Relaxed structures from a DFT study of Ru(tmm)(CO)3 adsorbed on Ru(0001) precovered with 7.5 CO per nm²

They can include metastable forms and reference structures, such as a clean host or a free molecule. Learned potentials proposed many of the starting structures, and made any amorphous part.

A slab (C19H6O15Ru101), relaxed in rev-vdW-DF2 with the first 50 atoms held:
141
Lattice="13.5531 0 0 -6.7765 11.7373 0 0 0 25" pbc="T T F"
Ru 0 1.565 6
Ru 2.711 1.565 6
Ru 5.421 1.565 6
Ru 8.132 1.565 6
Ru 10.842 1.565 6
Ru -1.355 3.912 6
Ru 1.355 3.912 6
Ru 4.066 3.912 6
Ru 6.777 3.912 6
Ru 9.487 3.912 6
Ru -2.711 6.26 6
Ru 0 6.26 6
Ru 2.711 6.26 6
Ru 5.421 6.26 6
Ru 8.132 6.26 6
Ru -4.066 8.607 6
Ru -1.355 8.607 6
Ru 1.355 8.607 6
Ru 4.066 8.607 6
Ru 6.776 8.607 6
Ru -5.421 10.955 6
Ru -2.711 10.955 6
Ru 0 10.955 6
Ru 2.711 10.955 6
Ru 5.421 10.955 6
Ru 1.355 0.782 8.138
Ru 4.066 0.782 8.138
Ru 6.777 0.782 8.138
Ru 9.487 0.782 8.138
Ru 12.198 0.782 8.138
Ru 0 3.13 8.138
Ru 2.711 3.13 8.138
Ru 5.421 3.13 8.138
Ru 8.132 3.13 8.138
Ru 10.843 3.13 8.138
Ru -1.355 5.477 8.138
Ru 1.355 5.477 8.138
Ru 4.066 5.477 8.138
Ru 6.777 5.477 8.138
Ru 9.487 5.477 8.138
Ru -2.711 7.825 8.138
Ru 0 7.825 8.138
Ru 2.711 7.825 8.138
Ru 5.421 7.825 8.138
Ru 8.132 7.825 8.138
Ru -4.066 10.172 8.138
Ru -1.355 10.172 8.138
Ru 1.355 10.172 8.138
Ru 4.066 10.172 8.138
Ru 6.777 10.172 8.138
Ru 2.711 1.541 10.22
Ru -0.005 1.588 10.236
Ru 5.43 1.589 10.236
Ru -2.702 6.277 10.233
Ru 8.125 6.276 10.234
Ru 2.713 10.966 10.247
Ru 8.152 1.569 10.257
Ru 10.826 1.571 10.258
Ru -1.353 3.918 10.253
Ru 1.37 3.889 10.3
Ru 4.054 3.889 10.301
Ru 6.775 3.918 10.252
Ru 9.489 3.913 10.261
Ru 0.013 6.249 10.262
Ru 5.409 6.249 10.262
Ru 2.712 6.257 10.26
Ru -4.063 8.624 10.296
Ru -1.359 8.611 10.269
Ru 1.368 8.607 10.258
Ru 4.055 8.607 10.259
Ru 6.782 8.614 10.269
Ru 0.003 10.936 10.256
Ru 5.42 10.935 10.255
Ru -5.422 10.954 10.269
Ru -2.709 10.952 10.268
Ru 1.302 0.828 12.331
Ru 4.125 0.827 12.33
Ru 1.363 5.439 12.316
Ru 4.062 5.438 12.315
Ru -1.325 10.17 12.342
Ru 6.753 10.171 12.343
Ru 6.792 0.785 12.372
Ru 9.491 0.798 12.356
Ru 12.189 0.785 12.373
Ru 0.002 3.121 12.366
Ru 5.423 3.122 12.369
Ru 8.153 3.126 12.444
Ru 10.83 3.125 12.446
Ru -1.367 5.5 12.367
Ru 6.796 5.502 12.363
Ru 9.49 5.516 12.381
Ru -2.714 7.807 12.372
Ru -0.021 7.777 12.425
Ru 2.714 7.764 12.442
Ru 5.449 7.778 12.427
Ru 8.14 7.807 12.371
Ru 1.36 10.171 12.397
Ru 4.065 10.171 12.395
Ru 2.716 3.09 12.504
Ru -4.063 10.248 12.598
C -1.355 3.981 13.805
C 6.779 3.975 13.802
C 9.486 2.536 13.948
C -4.061 8.617 13.854
C -5.586 11.175 13.969
C -2.547 11.175 13.967
C -0.529 7.454 14.232
C 5.951 7.47 14.237
C 6.877 0.936 14.268
C 12.105 0.939 14.268
C 9.49 5.55 14.295
C 2.714 7.327 14.28
C 1.236 9.986 14.29
C 4.181 9.993 14.289
C 2.712 3.944 14.493
O -1.635 10.5 14.473
O 7.059 10.497 14.476
Ru 2.711 0.629 14.616
H 1.812 4.559 14.687
H 3.61 4.559 14.689
O -1.196 4.034 14.989
O 6.625 4.042 14.986
O -4.064 8.461 15.035
O 9.488 2.368 15.117
O 6.924 1.025 15.416
O 12.06 1.03 15.417
H 0.559 2.431 15.423
H 4.869 2.43 15.405
C 2.714 2.758 15.383
O 9.491 5.54 15.445
O 2.714 7.069 15.41
O -0.758 7.305 15.358
O 6.184 7.325 15.363
O 1.169 9.893 15.436
O 4.244 9.905 15.437
C 1.519 2.107 15.823
C 3.913 2.108 15.814
C -4.058 11.341 16.235
H 1.479 1.736 16.849
H 3.963 1.737 16.84
O -4.052 10.725 17.199

A slab (C19H6O15Ru101), relaxed in rev-vdW-DF2 with the first 50 atoms held:
141
Lattice="13.5531 0 0 -6.7765 11.7373 0 0 0 25" pbc="T T F"
Ru 0 1.565 6
Ru 2.711 1.565 6
Ru 5.421 1.565 6
Ru 8.132 1.565 6
Ru 10.842 1.565 6
Ru -1.355 3.912 6
Ru 1.355 3.912 6
Ru 4.066 3.912 6
Ru 6.777 3.912 6
Ru 9.487 3.912 6
Ru -2.711 6.26 6
Ru 0 6.26 6
Ru 2.711 6.26 6
Ru 5.421 6.26 6
Ru 8.132 6.26 6
Ru -4.066 8.607 6
Ru -1.355 8.607 6
Ru 1.355 8.607 6
Ru 4.066 8.607 6
Ru 6.776 8.607 6
Ru -5.421 10.955 6
Ru -2.711 10.955 6
Ru 0 10.955 6
Ru 2.711 10.955 6
Ru 5.421 10.955 6
Ru 1.355 0.782 8.138
Ru 4.066 0.782 8.138
Ru 6.777 0.782 8.138
Ru 9.487 0.782 8.138
Ru 12.198 0.782 8.138
Ru 0 3.13 8.138
Ru 2.711 3.13 8.138
Ru 5.421 3.13 8.138
Ru 8.132 3.13 8.138
Ru 10.843 3.13 8.138
Ru -1.355 5.477 8.138
Ru 1.355 5.477 8.138
Ru 4.066 5.477 8.138
Ru 6.777 5.477 8.138
Ru 9.487 5.477 8.138
Ru -2.711 7.825 8.138
Ru 0 7.825 8.138
Ru 2.711 7.825 8.138
Ru 5.421 7.825 8.138
Ru 8.132 7.825 8.138
Ru -4.066 10.172 8.138
Ru -1.355 10.172 8.138
Ru 1.355 10.172 8.138
Ru 4.066 10.172 8.138
Ru 6.777 10.172 8.138
Ru 2.71 1.54 10.22
Ru -0.005 1.587 10.237
Ru 5.428 1.592 10.24
Ru 6.775 3.909 10.233
Ru -2.699 6.279 10.232
Ru 8.129 6.275 10.242
Ru 4.055 8.608 10.237
Ru 2.711 10.968 10.245
Ru 8.151 1.573 10.258
Ru 10.826 1.57 10.26
Ru -1.352 3.918 10.251
Ru 1.373 3.89 10.302
Ru 4.058 3.89 10.296
Ru 9.484 3.914 10.258
Ru 0.013 6.246 10.263
Ru 2.704 6.257 10.263
Ru 5.414 6.264 10.287
Ru -4.062 8.626 10.295
Ru -1.359 8.613 10.269
Ru 1.365 8.611 10.253
Ru 6.777 8.604 10.278
Ru 0.002 10.938 10.255
Ru 5.416 10.942 10.254
Ru -5.419 10.956 10.265
Ru -2.708 10.952 10.27
Ru 1.303 0.826 12.333
Ru 4.127 0.826 12.33
Ru 1.366 5.438 12.319
Ru 4.046 5.428 12.316
Ru -1.319 10.168 12.342
Ru 6.756 10.173 12.338
Ru 6.794 0.787 12.374
Ru 9.49 0.801 12.356
Ru 12.189 0.783 12.376
Ru 0.006 3.119 12.365
Ru 5.421 3.127 12.359
Ru 8.149 3.128 12.438
Ru 10.83 3.128 12.448
Ru -1.367 5.499 12.367
Ru 6.785 5.521 12.447
Ru 9.506 5.513 12.369
Ru -2.707 7.805 12.372
Ru -0.017 7.777 12.421
Ru 2.726 7.762 12.439
Ru 5.441 7.806 12.372
Ru 8.132 7.814 12.402
Ru 1.369 10.171 12.393
Ru 4.081 10.156 12.398
Ru 2.72 3.088 12.511
Ru -4.059 10.245 12.595
C -1.354 3.97 13.803
C 6.799 4.015 13.847
C 9.489 2.533 13.943
C -4.06 8.62 13.864
C 6.483 6.926 13.95
C -5.577 11.175 13.968
C -2.536 11.172 13.966
C -0.449 7.465 14.248
C 6.879 0.921 14.27
C 12.082 0.907 14.272
C 9.526 5.543 14.285
C 2.819 7.299 14.267
C 4.296 9.878 14.27
C 1.319 9.996 14.29
C 2.708 3.933 14.508
O -1.625 10.495 14.471
O 7.069 10.494 14.471
Ru 2.718 0.623 14.617
H 1.809 4.549 14.698
H 3.606 4.545 14.708
O 6.615 3.908 15.02
O -1.185 4.025 14.986
O -4.002 8.473 15.044
O 9.482 2.366 15.112
O 6.483 7.054 15.124
O 6.924 0.994 15.419
O 12.025 0.982 15.421
H 0.55 2.409 15.408
H 4.86 2.423 15.442
C 2.704 2.745 15.395
O 9.528 5.532 15.435
O 2.86 7.028 15.394
O -0.655 7.314 15.378
O 4.414 9.736 15.408
O 1.289 9.906 15.439
C 1.506 2.088 15.819
C 3.899 2.097 15.838
C -4.054 11.332 16.234
H 1.455 1.713 16.843
H 3.936 1.724 16.863
O -4.053 10.718 17.201

A slab (C19H6O15Ru101), relaxed in rev-vdW-DF2 with the first 50 atoms held:
141
Lattice="13.5531 0 0 -6.7765 11.7373 0 0 0 25" pbc="T T F"
Ru 0 1.565 6
Ru 2.711 1.565 6
Ru 5.421 1.565 6
Ru 8.132 1.565 6
Ru 10.842 1.565 6
Ru -1.355 3.912 6
Ru 1.355 3.912 6
Ru 4.066 3.912 6
Ru 6.777 3.912 6
Ru 9.487 3.912 6
Ru -2.711 6.26 6
Ru 0 6.26 6
Ru 2.711 6.26 6
Ru 5.421 6.26 6
Ru 8.132 6.26 6
Ru -4.066 8.607 6
Ru -1.355 8.607 6
Ru 1.355 8.607 6
Ru 4.066 8.607 6
Ru 6.776 8.607 6
Ru -5.421 10.955 6
Ru -2.711 10.955 6
Ru 0 10.955 6
Ru 2.711 10.955 6
Ru 5.421 10.955 6
Ru 1.355 0.782 8.138
Ru 4.066 0.782 8.138
Ru 6.777 0.782 8.138
Ru 9.487 0.782 8.138
Ru 12.198 0.782 8.138
Ru 0 3.13 8.138
Ru 2.711 3.13 8.138
Ru 5.421 3.13 8.138
Ru 8.132 3.13 8.138
Ru 10.843 3.13 8.138
Ru -1.355 5.477 8.138
Ru 1.355 5.477 8.138
Ru 4.066 5.477 8.138
Ru 6.777 5.477 8.138
Ru 9.487 5.477 8.138
Ru -2.711 7.825 8.138
Ru 0 7.825 8.138
Ru 2.711 7.825 8.138
Ru 5.421 7.825 8.138
Ru 8.132 7.825 8.138
Ru -4.066 10.172 8.138
Ru -1.355 10.172 8.138
Ru 1.355 10.172 8.138
Ru 4.066 10.172 8.138
Ru 6.777 10.172 8.138
Ru 2.711 1.54 10.22
Ru -0.005 1.588 10.236
Ru 5.43 1.589 10.236
Ru -2.702 6.277 10.232
Ru 8.125 6.276 10.235
Ru 2.713 10.966 10.247
Ru 8.152 1.569 10.257
Ru 10.826 1.571 10.258
Ru -1.353 3.917 10.253
Ru 1.37 3.889 10.3
Ru 4.053 3.888 10.302
Ru 6.775 3.918 10.252
Ru 9.489 3.913 10.261
Ru 0.013 6.248 10.262
Ru 5.409 6.249 10.262
Ru 2.712 6.257 10.26
Ru -4.063 8.624 10.296
Ru -1.359 8.611 10.269
Ru 1.368 8.606 10.258
Ru 4.055 8.606 10.259
Ru 6.782 8.614 10.27
Ru 0.003 10.935 10.255
Ru 5.42 10.935 10.256
Ru -5.422 10.954 10.269
Ru -2.709 10.952 10.268
Ru 1.302 0.828 12.331
Ru 4.125 0.827 12.33
Ru 1.363 5.439 12.316
Ru 4.062 5.438 12.315
Ru -1.325 10.17 12.341
Ru 6.753 10.171 12.343
Ru 6.792 0.785 12.372
Ru 9.491 0.798 12.356
Ru 12.189 0.785 12.373
Ru 0.001 3.121 12.366
Ru 5.423 3.122 12.369
Ru 8.153 3.126 12.445
Ru 10.83 3.125 12.446
Ru -1.367 5.501 12.366
Ru 6.795 5.503 12.363
Ru 9.49 5.516 12.381
Ru -2.714 7.806 12.371
Ru -0.021 7.777 12.425
Ru 2.714 7.764 12.442
Ru 5.45 7.778 12.427
Ru 8.14 7.807 12.371
Ru 1.36 10.171 12.397
Ru 4.065 10.171 12.395
Ru 2.716 3.09 12.505
Ru -4.063 10.248 12.598
C -1.354 3.981 13.805
C 6.781 3.974 13.801
C 9.486 2.537 13.948
C -4.06 8.618 13.854
C -5.585 11.176 13.968
C -2.545 11.176 13.968
C -0.524 7.458 14.234
C 5.95 7.469 14.238
C 6.875 0.937 14.268
C 12.105 0.939 14.268
C 9.49 5.55 14.295
C 2.714 7.328 14.281
C 1.238 9.99 14.29
C 4.182 9.994 14.289
C 2.715 3.944 14.494
O -1.634 10.5 14.473
O 7.059 10.498 14.475
Ru 2.711 0.63 14.617
H 1.817 4.561 14.689
H 3.615 4.558 14.687
O -1.196 4.037 14.989
O 6.624 4.042 14.985
O -4.062 8.461 15.034
O 9.489 2.369 15.117
O 6.921 1.028 15.416
O 12.059 1.03 15.416
H 0.559 2.434 15.416
H 4.868 2.43 15.416
C 2.714 2.759 15.385
O 9.491 5.539 15.445
O 2.714 7.07 15.411
O -0.755 7.309 15.36
O 6.182 7.322 15.363
O 1.172 9.898 15.437
O 4.247 9.906 15.437
C 1.517 2.109 15.82
C 3.91 2.106 15.82
C -4.064 11.34 16.234
H 1.472 1.738 16.846
H 3.954 1.735 16.846
O -4.064 10.722 17.197

A slab (C19H6O15Ru101), relaxed in rev-vdW-DF2 with the first 50 atoms held:
141
Lattice="13.5531 0 0 -6.7765 11.7373 0 0 0 25" pbc="T T F"
Ru 0 1.565 6
Ru 2.711 1.565 6
Ru 5.421 1.565 6
Ru 8.132 1.565 6
Ru 10.842 1.565 6
Ru -1.355 3.912 6
Ru 1.355 3.912 6
Ru 4.066 3.912 6
Ru 6.777 3.912 6
Ru 9.487 3.912 6
Ru -2.711 6.26 6
Ru 0 6.26 6
Ru 2.711 6.26 6
Ru 5.421 6.26 6
Ru 8.132 6.26 6
Ru -4.066 8.607 6
Ru -1.355 8.607 6
Ru 1.355 8.607 6
Ru 4.066 8.607 6
Ru 6.776 8.607 6
Ru -5.421 10.955 6
Ru -2.711 10.955 6
Ru 0 10.955 6
Ru 2.711 10.955 6
Ru 5.421 10.955 6
Ru 1.355 0.782 8.138
Ru 4.066 0.782 8.138
Ru 6.777 0.782 8.138
Ru 9.487 0.782 8.138
Ru 12.198 0.782 8.138
Ru 0 3.13 8.138
Ru 2.711 3.13 8.138
Ru 5.421 3.13 8.138
Ru 8.132 3.13 8.138
Ru 10.843 3.13 8.138
Ru -1.355 5.477 8.138
Ru 1.355 5.477 8.138
Ru 4.066 5.477 8.138
Ru 6.777 5.477 8.138
Ru 9.487 5.477 8.138
Ru -2.711 7.825 8.138
Ru 0 7.825 8.138
Ru 2.711 7.825 8.138
Ru 5.421 7.825 8.138
Ru 8.132 7.825 8.138
Ru -4.066 10.172 8.138
Ru -1.355 10.172 8.138
Ru 1.355 10.172 8.138
Ru 4.066 10.172 8.138
Ru 6.777 10.172 8.138
Ru 2.723 1.553 10.228
Ru 8.134 1.574 10.242
Ru 1.339 3.919 10.248
Ru 9.48 3.915 10.238
Ru -2.692 6.275 10.237
Ru 8.13 6.264 10.244
Ru 1.353 8.607 10.249
Ru 4.069 8.611 10.235
Ru 6.77 8.6 10.249
Ru 0.004 10.944 10.236
Ru 2.704 10.955 10.244
Ru 0.006 1.579 10.266
Ru 5.402 1.568 10.257
Ru 10.851 1.567 10.264
Ru -1.348 3.91 10.286
Ru 4.098 3.92 10.254
Ru 6.793 3.904 10.262
Ru 0.004 6.259 10.286
Ru 2.709 6.265 10.256
Ru 5.429 6.273 10.291
Ru -4.057 8.613 10.274
Ru -1.354 8.604 10.301
Ru -5.423 10.943 10.258
Ru -2.703 10.985 10.288
Ru 5.418 10.952 10.268
Ru 1.368 0.765 12.331
Ru 12.197 0.761 12.328
Ru 5.403 3.097 12.348
Ru 2.728 3.172 12.316
Ru 4.049 5.463 12.34
Ru -4.063 10.22 12.344
Ru 6.793 10.161 12.308
Ru 6.759 0.777 12.393
Ru 9.5 0.822 12.405
Ru 8.153 3.138 12.377
Ru 10.8 3.14 12.353
Ru 1.377 5.478 12.355
Ru 9.51 5.495 12.392
Ru -2.722 7.812 12.379
Ru 2.733 7.8 12.413
Ru 5.446 7.832 12.38
Ru -1.33 10.186 12.368
Ru 1.365 10.16 12.386
Ru 4.106 10.162 12.4
Ru 4.018 0.762 12.501
Ru 0.03 3.111 12.535
Ru -1.366 5.459 12.461
Ru 6.767 5.491 12.463
Ru 0.015 7.829 12.48
Ru 8.167 7.873 12.46
C -1.433 3.839 13.848
C 6.809 3.945 13.809
C 0.049 6.239 13.832
C -1.426 8.623 13.799
C 0.108 1.512 13.87
C 6.058 6.65 13.983
C 3.037 3.831 14.187
C 4.764 9.988 14.181
C 6.707 0.811 14.278
C 9.723 1.16 14.268
C 9.491 5.523 14.299
C 2.894 7.573 14.294
C 8.394 8.331 14.278
C 1.474 10.076 14.286
H -3.671 10.444 14.34
O 12.705 0.927 14.434
C -3.055 11.396 14.381
Ru 1.973 2.158 14.643
O 3.643 4.779 14.626
H -2.066 11.055 14.72
O 6.692 3.74 14.978
O -1.619 3.788 15.024
O 0.21 6.147 15.009
O -1.523 8.703 14.988
O 5.94 6.721 15.151
O 5.092 9.928 15.293
C 3.098 0.493 15.445
O 6.693 0.808 15.435
O 9.841 1.326 15.404
O 9.462 5.526 15.45
O 2.983 7.453 15.436
O 8.496 8.578 15.407
O 1.522 10.049 15.437
H -5.623 11.236 15.435
H 4.658 2.031 15.593
C 1.757 0.293 15.876
C 3.691 1.69 15.959
C 1.164 3.055 16.11
H 1.468 0.586 16.887
H 3.456 1.99 16.982
O 0.697 3.594 17.007

A slab (C19H6O15Ru101), relaxed in rev-vdW-DF2 with the first 50 atoms held:
141
Lattice="13.5531 0 0 -6.7765 11.7373 0 0 0 25" pbc="T T F"
Ru 0 1.565 6
Ru 2.711 1.565 6
Ru 5.421 1.565 6
Ru 8.132 1.565 6
Ru 10.842 1.565 6
Ru -1.355 3.912 6
Ru 1.355 3.912 6
Ru 4.066 3.912 6
Ru 6.777 3.912 6
Ru 9.487 3.912 6
Ru -2.711 6.26 6
Ru 0 6.26 6
Ru 2.711 6.26 6
Ru 5.421 6.26 6
Ru 8.132 6.26 6
Ru -4.066 8.607 6
Ru -1.355 8.607 6
Ru 1.355 8.607 6
Ru 4.066 8.607 6
Ru 6.776 8.607 6
Ru -5.421 10.955 6
Ru -2.711 10.955 6
Ru 0 10.955 6
Ru 2.711 10.955 6
Ru 5.421 10.955 6
Ru 1.355 0.782 8.138
Ru 4.066 0.782 8.138
Ru 6.777 0.782 8.138
Ru 9.487 0.782 8.138
Ru 12.198 0.782 8.138
Ru 0 3.13 8.138
Ru 2.711 3.13 8.138
Ru 5.421 3.13 8.138
Ru 8.132 3.13 8.138
Ru 10.843 3.13 8.138
Ru -1.355 5.477 8.138
Ru 1.355 5.477 8.138
Ru 4.066 5.477 8.138
Ru 6.777 5.477 8.138
Ru 9.487 5.477 8.138
Ru -2.711 7.825 8.138
Ru 0 7.825 8.138
Ru 2.711 7.825 8.138
Ru 5.421 7.825 8.138
Ru 8.132 7.825 8.138
Ru -4.066 10.172 8.138
Ru -1.355 10.172 8.138
Ru 1.355 10.172 8.138
Ru 4.066 10.172 8.138
Ru 6.777 10.172 8.138
Ru 2.721 1.553 10.226
Ru 8.139 1.573 10.245
Ru 6.782 3.896 10.25
Ru 9.478 3.912 10.24
Ru -2.686 6.264 10.241
Ru 8.128 6.277 10.241
Ru 4.074 8.618 10.232
Ru -5.415 10.951 10.25
Ru 2.699 10.957 10.218
Ru 0.012 1.582 10.26
Ru 5.391 1.577 10.253
Ru 10.844 1.564 10.27
Ru -1.344 3.926 10.277
Ru 1.34 3.919 10.256
Ru 4.097 3.921 10.256
Ru -0.004 6.251 10.262
Ru 2.706 6.257 10.252
Ru 5.414 6.267 10.286
Ru -4.081 8.608 10.263
Ru -1.356 8.616 10.263
Ru 1.365 8.617 10.263
Ru 6.774 8.594 10.294
Ru 0.005 10.942 10.257
Ru 5.415 10.947 10.265
Ru -2.707 10.981 10.27
Ru 1.36 0.767 12.322
Ru 12.21 0.768 12.322
Ru 2.727 3.18 12.324
Ru 1.384 5.488 12.348
Ru 4.048 5.474 12.332
Ru 8.145 7.83 12.349
Ru -4.073 10.186 12.344
Ru -1.334 10.191 12.332
Ru 6.804 10.154 12.346
Ru 6.752 0.786 12.38
Ru 9.476 0.809 12.428
Ru 5.401 3.097 12.353
Ru 8.135 3.131 12.398
Ru 10.801 3.13 12.413
Ru 6.78 5.497 12.446
Ru 9.498 5.495 12.373
Ru -2.728 7.843 12.419
Ru 2.759 7.796 12.394
Ru 5.46 7.842 12.439
Ru 0.018 7.86 12.446
Ru 1.346 10.175 12.418
Ru 4.104 10.159 12.438
Ru 4.018 0.752 12.496
Ru 0.026 3.113 12.517
Ru -1.359 5.488 12.46
C 6.744 3.962 13.821
C 0.018 6.365 13.84
C 0.114 1.525 13.879
C -1.447 3.874 13.883
C 0.208 9.243 13.944
C 5.365 9.712 13.932
C 2.793 10.988 13.883
C 9.694 2.174 13.97
C 6.526 6.857 13.957
C 3.045 3.825 14.2
C 6.823 0.752 14.275
C 9.417 5.409 14.281
C 2.958 7.739 14.293
C -2.719 7.971 14.309
H -3.754 10.367 14.281
C -3.055 11.279 14.31
O 12.7 0.958 14.434
Ru 2.028 2.098 14.628
O 3.601 4.79 14.66
H -2.086 10.869 14.65
O 6.589 3.776 14.988
O 0.27 6.19 14.99
O 9.613 2.25 15.14
O -1.464 3.907 15.069
O 6.648 6.987 15.123
O 0.064 9.387 15.107
O 5.62 9.74 15.082
O 2.756 10.955 15.066
C 3.139 0.393 15.389
O 6.878 0.706 15.427
O 9.357 5.344 15.427
O 3.06 7.722 15.439
H -5.605 11.175 15.402
H 4.73 1.901 15.517
O -2.704 8.08 15.459
C 1.8 0.217 15.839
C 3.765 1.575 15.902
C 1.251 2.979 16.128
H 1.536 0.509 16.857
H 3.56 1.866 16.934
O 0.811 3.51 17.043

A slab (C19H6O15Ru101), relaxed in rev-vdW-DF2 with the first 50 atoms held:
141
Lattice="13.5531 0 0 -6.7765 11.7373 0 0 0 30" pbc="T T F"
Ru 0 1.565 6
Ru 2.711 1.565 6
Ru 5.421 1.565 6
Ru 8.132 1.565 6
Ru 10.842 1.565 6
Ru -1.355 3.912 6
Ru 1.355 3.912 6
Ru 4.066 3.912 6
Ru 6.777 3.912 6
Ru 9.487 3.912 6
Ru -2.711 6.26 6
Ru 0 6.26 6
Ru 2.711 6.26 6
Ru 5.421 6.26 6
Ru 8.132 6.26 6
Ru -4.066 8.607 6
Ru -1.355 8.607 6
Ru 1.355 8.607 6
Ru 4.066 8.607 6
Ru 6.776 8.607 6
Ru -5.421 10.955 6
Ru -2.711 10.955 6
Ru 0 10.955 6
Ru 2.711 10.955 6
Ru 5.421 10.955 6
Ru 1.355 0.782 8.138
Ru 4.066 0.782 8.138
Ru 6.777 0.782 8.138
Ru 9.487 0.782 8.138
Ru 12.198 0.782 8.138
Ru 0 3.13 8.138
Ru 2.711 3.13 8.138
Ru 5.421 3.13 8.138
Ru 8.132 3.13 8.138
Ru 10.843 3.13 8.138
Ru -1.355 5.477 8.138
Ru 1.355 5.477 8.138
Ru 4.066 5.477 8.138
Ru 6.777 5.477 8.138
Ru 9.487 5.477 8.138
Ru -2.711 7.825 8.138
Ru 0 7.825 8.138
Ru 2.711 7.825 8.138
Ru 5.421 7.825 8.138
Ru 8.132 7.825 8.138
Ru -4.066 10.172 8.138
Ru -1.355 10.172 8.138
Ru 1.355 10.172 8.138
Ru 4.066 10.172 8.138
Ru 6.777 10.172 8.138
Ru 0.008 1.553 10.27
Ru 2.699 1.564 10.255
Ru 5.438 1.572 10.264
Ru 8.142 1.56 10.265
Ru 10.843 1.577 10.276
Ru -1.372 3.908 10.263
Ru 1.386 3.925 10.262
Ru 4.07 3.894 10.263
Ru 6.767 3.931 10.258
Ru 9.496 3.903 10.255
Ru 0.007 6.244 10.267
Ru -2.692 6.262 10.259
Ru 2.702 6.271 10.268
Ru 5.44 6.264 10.272
Ru 8.122 6.252 10.26
Ru -4.068 8.592 10.257
Ru -1.352 8.623 10.259
Ru 1.376 8.605 10.252
Ru 4.066 8.584 10.258
Ru 6.789 8.608 10.266
Ru -0.009 10.949 10.273
Ru -5.416 10.964 10.264
Ru -2.694 10.956 10.261
Ru 2.715 10.967 10.253
Ru 5.428 10.95 10.264
Ru 6.786 0.789 12.316
Ru 2.718 3.126 12.317
Ru 5.427 3.139 12.314
Ru -1.353 5.471 12.313
Ru 1.371 5.476 12.317
Ru 6.784 5.465 12.321
Ru -2.703 7.819 12.308
Ru 2.728 7.816 12.326
Ru -1.353 10.162 12.33
Ru 1.37 0.785 12.361
Ru 4.095 0.808 12.44
Ru 9.482 0.78 12.38
Ru 8.104 3.126 12.431
Ru 10.854 3.144 12.387
Ru 0.04 3.168 12.422
Ru 4.077 5.477 12.445
Ru 9.52 5.491 12.438
Ru 0.001 7.8 12.44
Ru 5.404 7.807 12.375
Ru 8.168 7.801 12.38
Ru 4.039 10.14 12.4
Ru -4.012 10.154 12.417
Ru 1.339 10.196 12.428
Ru 12.24 0.767 12.451
Ru 6.791 10.19 12.456
C 10.929 1.548 13.821
C 6.816 8.639 13.808
C 6.685 11.676 13.944
C 0.904 10.565 14.242
C 4.251 1.116 14.306
C 7.86 2.997 14.311
C 0.197 3.353 14.302
C 4.051 5.467 14.341
C 9.702 5.609 14.321
C -0.031 7.498 14.312
C -3.846 10.008 14.307
C 3.925 9.969 14.298
O 10.745 1.644 14.994
O 6.79 8.412 14.977
O 0.106 0.05 15.104
O 4.346 1.294 15.446
O 0.289 3.456 15.449
O 3.883 9.885 15.447
O 0.659 10.763 15.357
O 7.716 2.917 15.455
O 4.034 5.458 15.497
O 9.817 5.671 15.47
O -0.05 7.311 15.454
O -3.757 9.925 15.455
H -1.432 4.038 17.532
H 1.015 4.266 17.938
C -1.477 3.357 18.382
H 11.134 2.826 18.519
C 0.905 3.582 18.779
C -0.265 2.756 18.857
H 1.832 3.227 19.23
O -0.778 7.166 19.383
C -0.731 6.073 19.748
C -0.394 2 20.069
H 12.241 1.439 20.246
Ru -0.638 4.234 20.287
H 0.504 1.611 20.547
C -2.262 4.222 21.314
C 0.557 4.48 21.769
O 10.314 4.191 21.923
O 1.291 4.592 22.65
